We ran vdW-DF-C09 on HfS2 (space group R-3m) (+1% [0001] uniaxial strain) and found that its average volume per atom is 22.1 Å³/atom.
When ordered Rb0.5K0.5Ba0.5Sr0.5I3 (space group R3) is calculated with PET-OMAD-S+D3(BJ) (machine-learned potential), the average volume per atom is 46.2 Å³/atom.